Computed values

Task: estimate the DFT-PBEsol result for rhombohedral Ca2LaRuO6 (space group R-3) (cell parameters taken from Ba2LaRuO6).
Answer: net magnetization 0.30 μ_B/atom

Q: What does DFT-PBE give for tetragonal FeMn2Ni (space group P4/mmm) (remark: not the ground state)?
A: The net magnetization is 0.45 μ_B/atom.

Task: estimate the DFT-PBE result for tetragonal LaPdNiGe2 (space group P4/nmm).
Answer: net magnetization 0.00 μ_B/atom

Q: What does DFT-PBEsol give for trigonal HfNbCrN3 (space group P3m1) (+2% [0001] uniaxial strain, lateral dimensions fixed)?
A: The net magnetization is 0.38 μ_B/atom.

Q: What does PBE+U give for orthorhombic AgFeZrO4 (space group Pnma)?
A: The net magnetization is 0.00 μ_B/atom.

Q: What does LAK give for tetragonal Li2VSe2 (space group P-4m2) (magnetic moments reversed on every other (110) plane)?
A: The net magnetization is 0.00 μ_B/atom.

Task: estimate the DFT (LDA) result for perovskite RbFeF3 (remark: not the ground state).
Answer: net magnetization 0.00 μ_B/atom
In the lab, RbFeF3 (phase not stated) shows a saturation moment per atom of 0.103 μB (1.46 K, weak spontaneous moment).

Task: estimate the PBEsol+U result for rhombohedral MgNiO2 (space group R-3m).
Answer: net magnetization 0.50 μ_B/atom

Task: estimate the DFT-PBE result for tetragonal Mn3NiO (space group P4/mmm).
Answer: net magnetization 1.52 μ_B/atom

Q: What does SCAN give for A15 V3Ga (space group Pm-3n)?
A: The net magnetization is 0.44 μ_B/atom.

Q: What does PW91 give for YFe5 (space group P6/mmm) (-3% biaxial strain in the (0001) plane, other dimensions held)?
A: The net magnetization is 1.38 μ_B/atom.

Task: estimate the DFT-PBE result for Pb2NbRuO6 (space group P4/mmm).
Answer: net magnetization 0.11 μ_B/atom

Task: estimate the vdW-DF-C09 result for trigonal FeNi5 (space group P-3m1).
Answer: net magnetization 0.95 μ_B/atom

Q: What does LDA (VWN)+U give for a 2D sheet of CoCl2 (uniaxially strained by +2% along a shortest lattice vector)?
A: The net magnetization is 1.00 μ_B/atom.

Task: estimate the DFT-PBEsol result for orthorhombic ZnMnTe2 (space group Pmmm) (ε_biax = +2.25% in the (010) plane).
Answer: net magnetization 0.00 μ_B/atom

Task: estimate the DFT-PBE result for cubic Ru3Si (space group Fm-3m).
Answer: net magnetization 0.45 μ_B/atom